crystal, system, method, remark, result
clean tungsten (110) surface, "MoCl5 adsorbed on a full inhibitor layer of octylphosphonic acid (bound by OctPO3H2 → PC8H18O3* + ½ H2; 5.4 per nm²), 1.48 nm² cell", r²SCAN+rVV10, "not checked against measurements; the adsorbed precursor is ionized, so this holds only at about one per cell", "molecular adsorption energy, E(surface + molecule) − E(surface) − E(molecule) -1.70 eV"
"HfO₂ (amorphous, bare surface)", "reaction Mo(PhEt)2 → Mo(PhEt)* + PhEt (Mo(PhEt)2 = bis(ethylbenzene)molybdenum), 1.19 nm² cell", rev-vdW-DF2//r²SCAN+rVV10, not checked against measurements; one patch of a glass that a learned potential made, reaction energy from the separated reactants to the separated products -0.59 eV